[HSE06@PBE] HfSiO4 [I-4m2]: calculated energy band gap = 5.85 eV [observed: HfSiO4 (amorphous): band gap 6.0 eV]
[DFT (PBEsol)] ordered Zn0.25Cd0.75S [P-43m]: calculated energy band gap = 1.20 eV